According to DFT-PBEsol, Pb2SnSe3 (space group P-3m1) (on the lattice of Pb2SnS3) has a compression modulus of 83 GPa.
According to PET-OMat-S (machine-learned potential), Cd3SnS2Te2 (space group P4/mmm) has a compression modulus of 50 GPa.
According to SevenNet-0 (machine-learned potential), Sr4RuIrO8 (space group C2/m) has a compression modulus of 117 GPa.
According to PET-OMat-S (machine-learned potential), Ru2PtNi (space group P3m1) has a compression modulus of 249 GPa.
At the PET-OMAD-S (machine-learned potential) level, Cu2In2SSe3 (space group C2) shows a compression modulus of 63 GPa.
At the PET-OMAD-S (machine-learned potential) level, TiNb2CN2 (space group P3m1) shows a compression modulus of 280 GPa.
According to MACE-MPA-0 (machine-learned potential), FeNiCdZn (space group Pmm2) has a compression modulus of 104 GPa.
According to PET-MAD-S 1.6 (machine-learned potential), Ti2CuAl (space group Pmmm) has a compression modulus of 116 GPa.
At the DFT (LDA) level, Ba4Se3S (space group Pm-3m) shows a compression modulus of 46 GPa.
At the DFT-PBEsol level, RuCoNiAl (space group F-43m) shows a compression modulus of 217 GPa.
At the PET-OMAD-S (machine-learned potential) level, Sc2PbTe4 (space group Pnma) shows a compression modulus of 42 GPa.
At the PET-OMat-S (machine-learned potential) level, Cd6SSe2Te3 (space group P3m1) shows a compression modulus of 40 GPa.
At the MACE-MPA-0 (machine-learned potential) level, YGaAlN3 (space group Cm) shows a compression modulus of 149 GPa.
At the DFT-PBE level, ZrAs (space group Fm-3m) shows a compression modulus of 119 GPa.
At the PET-OMAD-S+D3(BJ) (machine-learned potential) level, YSc3InN5 (space group Cm) shows a compression modulus of 192 GPa.
According to vdW-DF-cx, LiPtIn2 (space group Fm-3m) has a compression modulus of 87 GPa.